First-principles data

Calculations on a neutral gallium-on-tin antisite in Au₇GaSn₂Sb₂ (space group I4/mmm, No. 139) (24-atom cell) with DFT-r2SCAN yield a mean density of states in a window of roughly ±0.4 eV centred on EF of 0.424 states/eV per atom. Calculations on Na substituting for Ca in Ca6VO8 (space group Fm-3m) (1 in 12) with DFT-r2SCAN (remark: doubtful: the average over energy may be far from the value at the Fermi level itself, and can even change the other way) yield a mean density of states in a window of roughly ±0.4 eV centred on EF of 0.117 states/eV per atom. With DFT-HSE06, we obtain for a neutral Hf vacancy (next to 1 C and 3 N) in Hf2CN (space group R3m) (28-atom cell) a mean density of states in a window of roughly ±0.4 eV centred on EF of 0.192 states/eV per atom. Calculations on La₂PdPtPAsO₂ (space group Pmm2, No. 25) with DFT-r2SCAN yield a mean density of states in a window of roughly ±0.4 eV centred on EF of 0.374 states/eV per atom and a mixing energy relative to La₂Pd₂PAsO₂ and La₂Pt₂PAsO₂ in the P4mm structure of -10.89 meV/atom. Calculations on Pd₄Cu₃In₂ (space group C2/m, No. 12) with r2SCAN+SOC yield a mean density of states in a window of roughly ±0.4 eV centred on EF of 0.349 states/eV per atom. With DFT-r2SCAN, we obtain for a neutral Au vacancy in PdAu (space group Pmma) (32-atom cell) a mean density of states in a window of roughly ±0.4 eV centred on EF of 0.903 states/eV per atom. With DFT-HSE06, we obtain for Y₂IrPdC (space group P4/mmm, No. 123) a mean density of states in a window of roughly ±0.4 eV centred on EF of 0.330 states/eV per atom. With DFT (LDA), we obtain for a scandium-for-tantalum substitution (site 1 of 2) in 4H(b)-TaSe₂ (1 in 16) (remark: doubtful: the cells may differ in a second way, such as a distortion that only some of them made, so their differences needn't come from the stated change) a mean density of states in a window of roughly ±0.4 eV centred on EF of 0.529 states/eV per atom. Calculations on a neutral manganese-on-rhodium antisite in MnRhAs (space group P6₃mc, No. 186) (36-atom cell) with DFT-r2SCAN yield a mean density of states in a window of roughly ±0.4 eV centred on EF of 0.419 states/eV per atom, a DOS spin polarization near EF of 13.24 %, a total magnetization of the cell of 47.74 μB and a maximum atom-resolved spin moment of 3.976 μB. With DFT-PBEsol, we obtain for Au2Cu2SnSb (space group I4mm) a mean density of states in a window of roughly ±0.4 eV centred on EF of 0.332 states/eV per atom. Calculations on Mg₁₄NiSn (space group P6̄m2, No. 187) with DFT-r2SCAN yield a mean density of states in a window of roughly ±0.4 eV centred on EF of 0.351 states/eV per atom. With DFT-PBEsol, we obtain for a gallium-for-germanium substitution (site 1 of 3) in MnFe₆Ge₆ (space group P6/mmm, No. 191) (5.56% Ga) a mean density of states in a window of roughly ±0.4 eV centred on EF of 0.846 states/eV per atom, a DOS spin polarization near EF of -48.51 %, a total magnetization of the cell of 37.23 μB and a maximum atom-resolved spin moment of 3.647 μB. With DFT-PBEsol, we obtain for LaNi2Ga5 (space group Immm) a mean density of states in a window of roughly ±0.4 eV centred on EF of 0.350 states/eV per atom, a shear modulus (VRH average) of 54.55 GPa, a Young's modulus (Voigt–Reuss–Hill average) of 138.9 GPa, a highest Γ-point phonon frequency of the simulation cell of 322.5 cm-1, a Poisson's ratio νH in the Hill approximation of 0.273 and a polycrystalline longitudinal sound velocity of 4.791 km/s. With DFT (LDA), we obtain for a chlorine-for-tellurium substitution (site 1 of 2) in Sn₂S₃Te (space group P1, No. 1) (1 in 4) a mean density of states in a window of roughly ±0.4 eV centred on EF of 0.211 states/eV per atom. With DFT (LDA), we obtain for Ca₄Ag₃Ge (space group R3̄m, No. 166) a mean density of states in a window of roughly ±0.4 eV centred on EF of 0.427 states/eV per atom. With DFT (LDA), we obtain for Ti₂CuAl₃ (space group P6₃/mmc, No. 194) a mean density of states in a window of roughly ±0.4 eV centred on EF of 0.849 states/eV per atom, a DOS spin polarization near EF of -2.08 % and a maximum atom-resolved spin moment of 0.123 μB. With DFT-r2SCAN, we obtain for PdCrO₄ (space group I4₁md, No. 109) a mean density of states in a window of roughly ±0.4 eV centred on EF of 0.262 states/eV per atom, a DOS spin polarization near EF of 94.15 % and a maximum atom-resolved spin moment of 1.889 μB. Calculations on a magnesium-for-hafnium substitution in 1T-HfTe₂ (1 in 9) with DFT-r2SCAN yield a mean density of states in a window of roughly ±0.4 eV centred on EF of 0.279 states/eV per atom. Calculations on a palladium-for-cobalt substitution (site 4 of 7) in Co₇NiCu₄ (space group P3m1, No. 156) (14.3% Pd) with MGGAC yield a mean density of states in a window of roughly ±0.4 eV centred on EF of 0.644 states/eV per atom, a DOS spin polarization near EF of -52.52 %, a total magnetization of the cell of 11.3 μB and a maximum atom-resolved spin moment of 1.947 μB. With HSEsol, we obtain for LaYSbTe (space group R3m, No. 160) a mean density of states in a window of roughly ±0.4 eV centred on EF of 0.369 states/eV per atom. With DFT-HSE06, we obtain for YScAg4 (space group P4/mmm) a mean density of states in a window of roughly ±0.4 eV centred on EF of 0.349 states/eV per atom. With DFT-r2SCAN, we obtain for a germanium-for-antimony substitution (5-fold site) in Sr₂Ir₄SnSb₃ (space group C222, No. 21) (1 in 9) a mean density of states in a window of roughly ±0.4 eV centred on EF of 0.505 states/eV per atom. Calculations on Hf₆ReW₂Pt₃ (space group Cmmm, No. 65) with DFT-HSE06 yield a mean density of states in a window of roughly ±0.4 eV centred on EF of 0.471 states/eV per atom and a mixing energy relative to Hf₂RePt and Hf₂WPt in the P4/mmm structure of 5.047 meV/atom. With DFT-HSE06, we obtain for an aluminum-for-copper substitution in B2 PdCu (1 in 16) a mean density of states in a window of roughly ±0.4 eV centred on EF of 0.220 states/eV per atom. Calculations on a neutral scandium-on-copper antisite in Sc₂Rh₄Cu₂B (space group I4/mmm, No. 139) (36-atom cell) with HISS yield a mean density of states in a window of roughly ±0.4 eV centred on EF of 0.170 states/eV per atom. With DFT-HSE06, we obtain for a neutral vacancy on the phosphorus sublattice in Ga₄AlN₄P (space group Imm2, No. 44) (50-atom cell) a mean density of states in a window of roughly ±0.4 eV centred on EF of 0.077 states/eV per atom. Calculations on MgPt₂Pd₈ (space group P1̄, No. 2) with DFT-HSE06 yield a mean density of states in a window of roughly ±0.4 eV centred on EF of 0.913 states/eV per atom. Calculations on a lutetium-for-palladium substitution in delafossite PdCoO₂ (1 in 7) with optB88-vdW yield a mean density of states in a window of roughly ±0.4 eV centred on EF of 0.256 states/eV per atom. Calculations on Sr₆Zn₅Al (space group Cmmm, No. 65) with DFT-HSE06 yield a mean density of states in a window of roughly ±0.4 eV centred on EF of 0.584 states/eV per atom. Calculations on Ta substituting for Nb in NbCoAl (space group I4mm) (1 in 9) with DFT-r2SCAN yield a mean density of states in a window of roughly ±0.4 eV centred on EF of 0.635 states/eV per atom, a DOS spin polarization near EF of -17.22 %, a total magnetization of the cell of 11.4 μB and a maximum atom-resolved spin moment of 1.247 μB. Calculations on Rh₃Ni (space group Pm3̄m, No. 221) with DFT-r2SCAN yield a mean density of states in a window of roughly ±0.4 eV centred on EF of 1.078 states/eV per atom, a DOS spin polarization near EF of -23.53 % and a maximum atom-resolved spin moment of 0.984 μB. Calculations on Sr₂MgAu₄In₃ (space group C222, No. 21) with DFT-r2SCAN yield a mean density of states in a window of roughly ±0.4 eV centred on EF of 0.473 states/eV per atom.